Within r²SCAN+rVV10, the reaction Ge-Se + H2 → Ge-H + H-Se of one molecule with one Ge-Se bond in a-GeSe (at one 2.38 Å bond picked as typical, with the attacked Ge bonded to 2 Se and 2 Ge, and the leaving Se to 2 Ge at an angle of 105° to the bond, in the product) (remark: a learned potential made the glass) is found to have a Bader charge on Ge at the site of attack of 0.54 e, an AIM charge on the departing selenium atom of -0.25 e, a Bader charge on the attacking H atom of the molecule of -0.30 e and a net Bader charge on the transferring H of -0.05 e. The reaction Ge-S + HBr → Ge-Br + H-S of one molecule with one Ge-S bond in a-GeS2 (at one 2.35 Å bond picked for a low transition state, with the attacked Ge bonded to 2 S, and the leaving S to 2 Ge at an angle of 83° to the bond, at the transition state) was studied in r²SCAN+rVV10 (remark: a learned potential made the glass), where its Bader charge on Ge at the site of attack equals 0.89 e, its AIM charge on the departing sulfur atom equals -0.78 e, its Bader charge of the bromine from the molecule equals -0.16 e and its net Bader charge on the transferring H equals 0.20 e.